Calculated properties

Li2BiVO6 (space group P4/m), on the lattice of Li2BiNbO6 by LAK (remark: doubtful) → electronic density of states near the Fermi level (within about 0.2 eV) 0.133 states/eV per atom